DFT results

compound, system, functional, remark, result
amorphous HfO2 with 6.7 OH per nm², "reaction [C6H6N]* + Hf(OiPr)4 → OiPr* + [C6H6N]Hf(OiPr)3 (Hf(OiPr)4 = tetraisopropoxohafnium) at a full inhibitor layer of aniline (bound by aniline + OH* → C6H6N* + H2O; 4.2 per nm²), 1.19 nm² cell", r2SCAN+rVV10, not checked against measurements; one patch of a glass that a learned potential made; the separated products may be too high, reaction energy from the separated reactants to the separated products 0.63 eV
clean TiN (100) facet, "reaction InMe3 → InMe2* + Me* (InMe3 = trimethylindium) at a full inhibitor layer of butanethiol (bound by BuSH → C4H9S* + ½ H2; 5.6 per nm²), less one molecule per cell,, 1.78 nm² cell", r2SCAN+rVV10, "not checked against measurements; from a constrained structure, not a true saddle; the inhibitors move aside, over an unknown barrier; the reference layer relaxed to a lower form; the top may be a constrained point on the way into the layer", "saddle-point energy relative to the isolated reactants 0.42 eV; transition-state energy difference between the inhibited and uninhibited surfaces (inhibited − uninhibited, each at its best site) 1.26 eV"